Simulation summary

When the band of the symmetric C-H stretch of CH2 bonded to C and Si (one mode per cell) at the reacting site before the step O-H* + O-Si(nPr)Cl2* → (O)2Si(nPr)Cl* + HCl (earlier: Si(nPr)Cl3 binds at O-H and loses Cl as HCl) on amorphous SiO2 with a surface OH density of 4.1 nm⁻² (1.5 nm² cell) is calculated with GGA-PBEsol (remark: not checked against measurements; one small patch, and a learned potential made the glass), the IR band intensity per simulation cell (electric field along the surface normal) is 0.0 km/mol.